Task: estimate the GGA-PBE result for Si2GeO6 [C2, #5].
Answer: volumetric mass density 3.038 g/cm³, mean NN distance 1.645 Å, a-axis lattice constant 8.807 Å, unit cell dimension b 5.005 Å, c 5.575 Å and β angle of the conventional unit cell 90.68 deg

Q: What does GGA-PBEsol give for the magnesium tin zinc oxide Mg2SnZn9O12 [P31m, #157]?
A: The volumetric mass density is 5.317 g/cm³, the mean NN distance is 1.986 Å, the a-axis lattice constant is 5.676 Å, the c is 10.61 Å, the average distance from Mg to its 4 nearest neighbors is 1.986 Å and the average distance from Sn to its 4 nearest neighbors is 2.226 Å.